ZrTiCo (Imma, orthorhombic) by DFT-PBEsol => shear elastic modulus 65 GPa, Young modulus 170 GPa
Cd₂TeSe (R3m, rhombohedral) by DFT-r2SCAN => shear elastic modulus 15 GPa, Young modulus 39 GPa
Y2TiO5 (Pnma) by DFT-r2SCAN => shear elastic modulus 79 GPa, Young modulus 201 GPa
Cr₂SiO₄ (chromium(II) orthosilicate) (Fddd, orthorhombic) by r2SCAN+U => shear elastic modulus 67 GPa, Young modulus 169 GPa
Bi4MnFe3O12 (P1) by r2SCAN+U => shear elastic modulus 46 GPa, Young modulus 120 GPa
Ca₂Ru₅Ga₉ (I4/mmm, tetragonal) by DFT-r2SCAN => shear elastic modulus 76 GPa, Young modulus 193 GPa
Er7Au2Te2 (C2/m) by r2SCAN+rVV10 => shear elastic modulus 39 GPa, Young modulus 98 GPa
Zr₃Ni₄As₄ (Pm, monoclinic) by DFT-PBEsol => shear elastic modulus 71 GPa, Young modulus 183 GPa
CsInI₂ (R-3m, rhombohedral) by r2SCAN+rVV10 => shear elastic modulus 5 GPa, Young modulus 14 GPa
La2InTe (R-3m) by DFT-r2SCAN => shear elastic modulus 22 GPa, Young modulus 56 GPa
diindium pentatelluride(I) (Cc, monoclinic) by r2SCAN+rVV10 => shear elastic modulus 10 GPa, Young modulus 27 GPa
Pd₂SbTe (P-6m2, hexagonal) by r2SCAN+rVV10 => shear elastic modulus 29 GPa, Young modulus 81 GPa